First-principles data

trigonal Al3As3GaP (No. 156), Sb dopant on a P site, 1 in 4 by MACE-MPA-0 (machine-learned potential) → ΔE_sub 1.0 eV
Ni2Se3 (R-3) by LDA → DOS within ~0.4 eV of EF 0.587 states/eV per atom
tetragonal Te2Y (No. 129), (100) facet, 19.7 Å film by r2SCAN → WF 5.4 eV
rhombohedral Cu2MgPdSc4 (No. 166), (11-20) facet, 11.7 Å film by LDA → calculated electronic band gap 0.0 eV
Cd7SSe2Te4 (Cm), Hg substituting for Cd (site 4 of 7), 1 in 14 by r2SCAN → ΔE_sub 1.0 eV
orthorhombic Ge2Ni2Si2TiV (No. 69) by r2SCAN+rVV10 (remark: doubtful: it includes the strain energy of another functional's geometry) → E_f -0.3 eV/atom
trigonal Pt2RhRu5 (No. 156), (11-20) facet, 5.4 Å film by r2SCAN → DOS within ~0.2 eV of EF 1.374 states/eV per atom
monoclinic Ca2MnO6Sb (No. 12), neutral Ca-on-Sb antisite, 40-atom cell by HSEsol (remark: not the ground state) → calculated occupied-unoccupied gap 0.000 eV, net μ_spin per cell 13 μB, largest on-site spin moment 3.069 μB